Calculated properties

crystal & symmetry & case & functional & IP [eV] \\
\hline
trivanadium heptoxide(1 0 0) slab & No. 15 & top layer O, then O and VO, from the bulk band edges & DFT-HSE06 & 7.59 \\